## Al3N2As [No. 186]
DFT-LDA results
formation energy per atom: -0.94 eV per atom

## Ge7Si5C2 [No. 160]
SevenNet-l3i5 (machine-learned potential) results
formation energy per atom: 0.32 eV per atom